Computed values

a RuNbO4(110) slab (I41md) (4.8 Å film) was studied in r2SCAN, where its E_vac − E_VBM equals 6.8 eV. Within PBEsol, the V(Cl)^0 defect (site 1 of 2) in KNa2YCl6 (R3) (30-atom cell, from the pure elements) is found to have a formation energy of 4.5 eV. Within SevenNet-0 (machine-learned potential), the V(Cu)^0 defect (site 1 of 3) in Sr2LaCu9 (C2/m) (36-atom cell, from the pure elements) is found to have a formation energy of 0.7 eV. a Co6PdNi(11-20) slab (P3m1) (5.0 Å film) was studied in r2SCAN (remark: doubtful), where its spin polarisation in the vicinity of the Fermi level equals -73.20 %.